First-principles data

Formula  Theory  Remark  Specific heat capacity in the harmonic approximation at 100 K [J/g·K]  Specific heat capacity in the harmonic approximation at 150 K [J/g·K]  Specific heat capacity in the harmonic approximation at 200 K [J/g·K]  Specific heat capacity in the harmonic approximation at 250 K [J/g·K]  Specific heat capacity in the harmonic approximation at 300 K [J/g·K]  Specific heat capacity in the harmonic approximation at 400 K [J/g·K]
amorphous HfO2-Sc2O3 (molar ratio 67.5:32.5)  r2SCAN+rVV10  a learned potential made the glass  0.143  0.224  0.288  0.335  0.369  0.412